Computed values

Formula  Space group  Case  Theory  Remark  Surface energy per unit area [J/m2]
Ni4Cu3  I4/mmm  (100) surface, 4.9 Å film  hybrid DFT (HSE06)  doubtful: it includes the strain energy of another functional's geometry  1.41
CdCo2F6 (10-10)  P-31m  17.9 Å film  HSEsol  doubtful: it includes the strain energy of another functional's geometry  0.81
CoIn2  Fddd  (100) surface, 5.2 Å film  DFT (r2SCAN)  -  0.69
LaCu3Ge2 (10-10)  P63/mmc  10.6 Å film  DFT (r2SCAN)  -  1.42
Ga5As3Sb2 (100)  I-4m2  6.2 Å film  r2SCAN+rVV10+SOC  doubtful: it includes the strain energy of another functional's geometry  0.78
Co2PtCu2 (110)  Immm  4.2 Å film  DFT (r2SCAN)  -  1.67
Ca5Pd4Ag  P4/mmm  (110) surface, 5.0 Å film  r2SCAN+SOC  doubtful: it includes the strain energy of another functional's geometry  0.71
Hf3Fe2Cu (110)  P4/mmm  8.7 Å film  DFT (PBEsol)  -  2.08
Ti2NbSb  P4/mmm  (110) surface, 12.2 Å film  DFT (r2SCAN)  -  1.43
Ga4AlN2P3 (11-20)  R3m  3.6 Å film  r2SCAN+SOC  doubtful: it includes the strain energy of another functional's geometry  0.45
LaRhNiP2 (100)  P4/nmm  12.2 Å film  DFT (r2SCAN)  -  1.11
VSi2O6 (001)  C2/c  7.5 Å film  r2SCAN+rVV10  doubtful: it includes the strain energy of another functional's geometry  1.88